First-principles data

* In₃GaP₄O₁₆ (space group C2): PET-OMat-S (machine-learned potential) (remark: without LO-TO splitting) top optical phonon 889 cm⁻¹
* HfTaO₄ (space group P4/nmm), under 10 GPa: DFT (r2SCAN) lattice constant a 3.515 Å, lattice constant c 9.832 Å, density 11.57 g/cm³, mean distance to the nearest neighbour 2.140 Å, shortest distance from O to its first shell of neighbours 2.135 Å, longest distance from O to its first shell of neighbours 2.492 Å
* zinc-blende beryllium telluride: GLLB-SC hole mass (harmonic mean over directions) 0.297 m_e
* rutile SnO2 (space group P42/mnm), +3% biaxial strain in the (100) plane, other dimensions held: hybrid DFT (HSE06) mean electron mass 0.20 electron masses [experimental value: unstrained SnO2 (P42/mnm): electron mass 0.3 m_e (density-of-states)]
* Co₄CuSe₈ (space group F4̄3m), (111) biaxial strain, ε = +1%: PET-OMat-S (machine-learned potential) volume 19 Å³ per atom
* ZnNbVO₆ (space group Cm), under uniaxial strain of -2% in the [100] direction: hybrid DFT (HSE06) volume 12 Å³ per atom
* BaCaMn₄As₄ (space group Pm), (001) biaxial strain, ε = +1%: DFT (r2SCAN) theoretical band gap 0.0 eV
* CoZnAl2 (space group Cmcm): MACE-MPA-0 (machine-learned potential) bulk modulus 109 GPa
* TiCo₄Al₃ (space group I4/mmm): EAM (force field) (remark: without LO-TO splitting) top optical phonon 311 cm⁻¹
* CoNiMn₂ (space group P6̄m2), lattice parameters set to CoNiPt₂ values: AM05 density of states within about 0.2 eV of the Fermi level 1.216 states/eV per atom, spin polarisation near the Fermi level -61.41 %, largest spin moment on one atom 3.404 μB
* Na₂ZnSiS₄ (space group Pc): DFT (LDA) (remark: doubtful: it includes the strain energy of another functional's geometry) energy of formation -1.1 eV per atom
* C₁₀H₄F₂O₂S (space group Pnma), under 3 GPa: TASK (remark: doubtful: the result may have an error that comes from the set-up or the analysis) mean electron mass 3.20 electron masses
* Cs₂TeCl₄I₂ (space group I4/m): DFT (r2SCAN) elastic constant C13 9.14 GPa, elastic constant C33 14.03 GPa, elastic constant C44 7.34 GPa, Poisson's ratio (Hill average) 0.281, longitudinal speed of sound in a polycrystal 2.242 km/s, transverse speed of sound in a polycrystal 1.238 km/s
* ordered CoS₀.₂₅Se₀.₇₅ (space group Pmn2₁): DFT (LDA) density of states within about 0.4 eV of the Fermi level 0.751 states/eV per atom
* 21H-silicon carbide, (0001) biaxial strain, ε = +1%: r2SCAN+D3(BJ) mean electron mass 0.46 electron masses [experimental value: unstrained SiC (alpha, wurtzite, P63mc): electron mass 0.6 m_e (300 K)]
* L12 TaCo3 (space group Pm-3m), +2.25% shear strain between [001] and [110]: rSCAN density of states within about 0.2 eV of the Fermi level 0.737 states/eV per atom, mean Fermi velocity 2.913 10⁵ m/s, energy relative to the unstrained cell 3.327 meV/atom, shear stress 4.218 GPa